Simulation summary

N impurity at the Sigma 3 (111) symmetric tilt boundary about [1-10] in bcc Mo, area per solute atom of 0.69 nm²; r2SCAN (remark: only its sign was checked against measurements); Rice-Wang embrittlement energy per solute atom, signed negative for embrittlers and positive for cohesion enhancers, solute at its lowest-energy site on either fracture surface: 0.25 eV; areal change in separation energy caused by the solute, for the most favorable site on either fracture surface: 0.06 J/m2